{"formula": "amorphous indium gallium oxide with an atomic In:Ga ratio of 1:1", "case": "In atom (bonded to 5 O; to 6 O without the defect; 3.05 Å from the defect) at an O vacancy with one H 3.2 Å away (charge -1; as H on metal; the missing O was bonded to 3 In and 1 Ga; the metals nearest to the vacant site are Ga at 1.7 Å, In at 1.8 Å, In at 2.5 Å, Ga at 3.6 Å and Ga at 3.7 Å)", "xc": "r2SCAN meta-GGA", "remark": "such values missed their lab check, which had only other elements; a learned potential made the glass; metals trap two of the electrons, and in HSE06 such forms are almost never as stable as charge +1", "quadrupole coupling C_Q of ¹¹⁵In [MHz]": -175, "field-gradient asymmetry η": 0.19}
{"formula": "SiC (carborundum)", "sg": "P63mc, hexagonal", "case": "cleavage fracture on (10-10) planes, wurtzite phase, interplanar distance 1.77 Å at the cut, each surface terminated by Si and C", "xc": "r2SCAN meta-GGA", "traction (at a rigid opening of 1.05 Å) [GPa]": 38.8, "traction (at a rigid opening of 1.4 Å) [GPa]": 21.2, "traction (at a rigid opening of 1.9 Å) [GPa]": 7.00, "traction (at a rigid opening of 2.6 Å) [GPa]": 1.99, "traction (at a rigid opening of 3.6 Å) [GPa]": 0.49}
{"formula": "oxygen-vacancy–hydrogen complex near the interface of an amorphous HfO2 film on amorphous InGaZnO4", "case": "at a depth of 6.3 Å in amorphous InGaZnO4 from interface 1", "xc": "HISS", "remark": "one site in one model; includes a wider rearrangement of the stack; the passivant doesn't stay bonded at the defect; its depth differs with its charge; not checked against measurements", "binding energy (positive if bound) relative to a free H atom (Fermi level at the CBM of amorphous InGaZnO4) [eV]": 2.68}
{"formula": "clean W(110)", "case": "C atom (bonded to 3 H and N; one of 2 alike) of intact adsorbed HNMe2, surface coverage 0.88 nm⁻²", "xc": "PBEsol ΔSCF on r2SCAN+rVV10 geometries", "remark": "not checked against measurements", "core-level C 1s binding-energy shift (relative to C bonded to 3 H and N in gaseous HNMe2, after adding the adsorbate-free surface's work function) [eV]": -0.81}
{"formula": "interstitial O near the interface of SiO2 on Si0.5Ge0.5(001) strained to Si", "case": "0.8 Å into the Si0.5Ge0.5 from interface 2, bonded to 2 Si at charge 0, bonded to 2 Si at charge -2", "xc": "HSE06 hybrid DFT", "remark": "one site in one model; one charge is only metastable; its rebonding leaves an atom further out short of a bond; its depth differs with its charge; this method missed its lab check", "transition level above valence band of Si0.5Ge0.5 (-1/-2) [eV]": 0.84, "transition level below conduction band of Si0.5Ge0.5 (-1/-2) [eV]": -0.10, "transition level above valence band of amorphous SiO2 (-1/-2) [eV]": 5.52, "transition level below conduction band of amorphous SiO2 (-1/-2) [eV]": 1.96}
{"formula": "amorphous indium gallium oxide with an atomic In:Ga ratio of 1:2", "case": "O atom (bonded to 2 In and 2 Ga; 3.35 Å from the defect) at an O vacancy (charge +2; the missing O was bonded to 1 In and 2 Ga; nearest metals Ga at 2.1 Å, In at 2.1 Å, Ga at 2.2 Å, Ga at 2.6 Å and Ga at 3.4 Å)", "xc": "HSE06 on r2SCAN geometries", "remark": "such values missed their lab check; a learned potential made the glass", "quadrupole coupling C_Q of ¹⁷O [MHz]": -3.73}
{"formula": "amorphous indium gallium oxide with an atomic In:Ga ratio of 1:5", "case": "O atom (bonded to 1 In and 2 Ga; 2.79 Å from the defect) at an O vacancy holding one H (charge +1; as H on metal; the missing O was bonded to 1 In and 2 Ga; nearest metals Ga at 1.6 Å, Ga at 2.0 Å, In at 2.5 Å, Ga at 3.3 Å and Ga at 3.6 Å)", "xc": "LAK on r2SCAN geometries", "remark": "such values missed their lab check; a learned potential made the glass", "quadrupole coupling C_Q of ¹⁷O [MHz]": 3.93}
{"formula": "Ho-substituted polar orthorhombic HfO2 with Ho on 6.25% of cation sites and 1.56% of the O sites vacant to compensate it", "case": "unstressed, disorder represented by a single Hf30Ho2O63 quasirandom cell", "xc": "r2SCAN meta-GGA", "mean static permittivity (at fixed strain)": 21.7, "static permittivity along the long axis a (at fixed strain)": 19.1, "static permittivity along b (at fixed strain)": 23.2, "static permittivity along the polar axis c (at fixed strain)": 22.8}
{"formula": "monoclinic HfO2", "sg": "P21/c", "case": "C on O's site next to Ta on Hf's site, charge -2, spin 1/2, on the O site with 4 Hf at a mean 2.20 Å, about C1 symmetry, nucleus: Hf with 6 O at 2.06 to 2.27 Å and 1 C at 2.19 Å, 3.42 Å from the atom with the most spin", "xc": "DD-PBE0 on HSE06 geometries", "net spin on the atom (in its Voronoi cell) [electrons]": 0.021}
{"formula": "amorphous In-Ga-Zn oxide (In:Ga:Zn = 1:3:6)", "case": "O atom (bonded to 1 Ga and 3 Zn; 2.83 Å from the defect) at an O vacancy holding one H (charge -1; as H on metal; the missing O was bonded to 1 In, 1 Ga and 2 Zn; nearest metals Zn at 1.6 Å, Zn at 1.8 Å, Ga at 2.2 Å, In at 2.3 Å and Zn at 2.6 Å)", "xc": "HSE06 on r2SCAN geometries", "remark": "such values missed their lab check; a learned potential made the glass; it may ionize in a larger cell; metals trap two of the electrons, and in HSE06 such forms are almost never as stable as charge +1", "quadrupole coupling C_Q of ¹⁷O [MHz]": 3.31}
{"formula": "amorphous In-Zn oxide (In:Zn = 1:2)", "case": "O atom (bonded to 2 In and 2 Zn at 2.05 to 2.20 Å), defect-free, quenched sample 3", "xc": "LAK on r2SCAN geometries", "remark": "such values missed their lab check; a learned potential made the glass", "quadrupole coupling C_Q of ¹⁷O [MHz]": 2.16}
{"formula": "the reaction Hf(cyclo[C(CH2)CHCHCHCH])(CH3O)(MeCp)(CH3)* → Hf(CH3O)(MeCp)(CH3)* + cyclo[C(CH2)CHCHCHCH]* on Hf/N-terminated HfN(100)", "xc": "harmonic transition-state theory on rev-vdW-DF2", "remark": "this method missed its lab check on barriers; the saddle has no imaginary mode on a rigid slab", "log10 of the backward rate constant in s⁻¹ (300 °C, per site at unit coverages)": 6.4}
{"formula": "amorphous gallium zinc oxide with an atomic Ga:Zn ratio of 5:1", "case": "O atom (bonded to 3 Ga; 3.46 Å from the defect) at an O vacancy holding one H (charge +1; as H on metal; the missing O was bonded to 3 Ga; nearest metals Ga at 1.7 Å, Ga at 1.8 Å, Ga at 2.6 Å, Ga at 3.3 Å and Ga at 3.4 Å)", "xc": "HSE06 on r2SCAN geometries", "remark": "such values missed their lab check; a learned potential made the glass; includes a lasting rearrangement of the glass", "quadrupole coupling C_Q of ¹⁷O [MHz]": 4.47}
{"formula": "amorphous phase of In-Ga-Zn-O with 1:1:2 cation stoichiometry", "case": "O atom (bonded to 1 In and 3 Zn; to 1 In and 2 Zn without the defect; 3.88 Å from the defect) at an O vacancy (charge +2; the missing O was bonded to 1 In and 2 Zn; nearest metals Zn at 2.0 Å, Zn at 2.4 Å, In at 2.7 Å, Ga at 3.1 Å and Ga at 3.5 Å)", "xc": "r2SCAN meta-GGA", "remark": "not checked against measurements; a learned potential made the glass; without the cell's charged background, about 0.2 eV higher per unit of positive charge; with the core hole its sign may differ", "initial-state O 1s binding-energy shift (relative to its element's mean in the defect-free film) [eV]": 0.15, "initial-state O 1s binding-energy shift (relative to the same atom without the defect) [eV]": 0.40}
{"formula": "hexagonal SiC (4H, P6₃mc) with 3.0×10²¹ V atoms/cm³ occupying 6.25% of the Si positions", "case": "periodic array of neutral dopants, site beside 4 C (quasi-cubic), at the undoped r2SCAN lattice, no spin-orbit coupling", "xc": "LAK on r2SCAN geometries", "remark": "not checked against measurements", "computed mean energy of the lowest majority-spin impurity band in the gap (above the valence band edge) [eV]": 1.57, "computed bottom of the lowest majority-spin impurity band in the gap (above the valence band edge) [eV]": 1.50, "computed top of the lowest majority-spin impurity band in the gap (above the valence band edge) [eV]": 1.68, "filling of the lowest majority-spin impurity band in the gap [%]": 89, "share on V of the lowest majority-spin impurity band in the gap [%]": 85, "share on V's neighbors of the lowest majority-spin impurity band in the gap [%]": 3}
{"formula": "Zn3MgSe4", "sg": "P-43m, cubic", "case": "interstitial boron, chemically ordered alloy, growth conditions giving the lowest formation energy, Δμ(B) = 0 eV with respect to elemental B", "xc": "r2SCAN with HSE06 band edges", "remark": "a lower state may be missing; an unsure finite-size correction; not checked against measurements", "formation energy with Fermi level at valence band top (charge +3) [eV]": 0.52}